| Crystal | Space group | Functional | Result |
|---|---|---|---|
| SrFeF4 | C2/c | r2SCAN+U | E_above_hull 30 meV/atom; D$_{calc}$ 4.22 g/cc |
| monoclinic PtPd$_{2}$Ca$_{8}$ | Cm | r²SCAN | N(E$_{F}$) including spin-orbit coupling 0.47 per eV per atom |
| IrPdB | Fdd2 | r²SCAN | K$_{0}$ 249 GPa |
| tetragonal GaIrZr$_{4}$ | I422 | r²SCAN | spectral width of the hyperbolic regime 0.00 eV; average imaginary part of the interband relative permittivity (800–2500 nm) 63 |
| cubic PdCoV$_{6}$ | Pm$\bar{3}$ | r²SCAN | ε$_{1}$ at 633 nm -20; imaginary part of the dielectric constant at a wavelength of 633 nm 39 |
| monoclinic Ru$_{2}$O$_{2}$F$_{3}$ | C2/c | r²SCAN | average Bader volume per Ru atom 10.8 Å3; average Bader volume per O atom 10.3 Å3; average Bader volume per F atom 11.9 Å3 |
| monoclinic Al$_{5}$FrS$_{8}$ | C2/m | r2SCAN + SOC | valence-band spin splitting Δ$_{v}$ 0.00 meV; spin-splitting coefficient α$_{VB}$ 0.00 eV Å; conduction-band spin splitting Δ$_{c}$ 0.00 meV; k-linear conduction-band spin-splitting coefficient 0.00 eV Å |
| triclinic C$_{10}$H$_{8}$N$_{2}$OS$_{2}$ | P$\bar{1}$ | r2SCAN+rVV10 | n(N 2p) per atom summed over filled states 3.2; barycentre of the filled part of the N 2p band referenced to the valence band edge E$_{v}$ -4.00 eV; n(S 3p) per atom summed over filled states 3.7; barycentre of the filled part of the S 3p band referenced to the valence band edge E$_{v}$ -3.27 eV |
| Cr2FeNi9 | P4/mmm | r²SCAN | (ρλ)_max (worst transport axis) 15.0 ×10⁻¹⁶ Ω m²; transport spin polarization 11 % |
| tetragonal Ba$_{8}$P$_{5}$Se | I$\bar{4}$ | r2SCAN+rVV10 | heat of formation -1.42 eV atom⁻¹ |
| triclinic FeSb$_{2}$F$_{8}$ | P$\bar{1}$ | HSE | calculated smallest direct band-gap energy E$_{g}$,dir 3.97 eV; calculated energy gap including spin-orbit interaction 3.88 eV |
| orthorhombic Al$_{3}$AgCa | Cmcm | r²SCAN | n(Ag 4d) per atom summed over filled states 9.8; occupied Ag 4d band centre relative to E$_{F}$ -5.68 eV; n(Al 3p) per atom summed over filled states 2.5; occupied Al 3p band centre relative to E$_{F}$ -2.93 eV |
| Y3Pt4In4 | Immm | r²SCAN | ε$_{1}$ at 633 nm -3.9; imaginary part of the dielectric constant at a wavelength of 633 nm 14 |
| orthorhombic CuLaRaS$_{3}$ | Cmcm | r2SCAN+rVV10 | m$_{e}$* along a 0.41 m0; electron m* (∥ b) 0.74 m0; electron m* (∥ c) 0.99 m0 |
| orthorhombic SnZnCs$_{2}$ | Cmcm | r²SCAN | Zn–Sn nearest-neighbor distance 2.58 Å; Cs–Zn nearest-neighbor distance 3.86 Å |
| monoclinic Al$_{2}$Y$_{4}$P | C2/m | r²SCAN | volume magnetization μ$_{0M}$ 0.093 T; P(E$_{F}$) 5 % |